crystal; space group; theory; result
TaAlGe; F222; r2SCAN meta-GGA; "average QTAIM atomic volume of Ta 18.3 Å^3; average QTAIM atomic volume of Al 10.9 Å^3; average QTAIM atomic volume of Ge 19.1 Å^3"
AgFeCr2O8; P-3m1; r²SCAN+U; electron band mass 1.80 mₑ
YMg12; I4/mmm; r2SCAN meta-GGA; "ε2 at 3 eV excluding the intraband (Drude) term 5.1; ε2 at 5 eV excluding the intraband (Drude) term 1.1"
La2Au4Ge3Sb; P-4m2; r2SCAN meta-GGA; "ε2 at 3 eV excluding the intraband (Drude) term 14; ε2 at 5 eV excluding the intraband (Drude) term 7.6"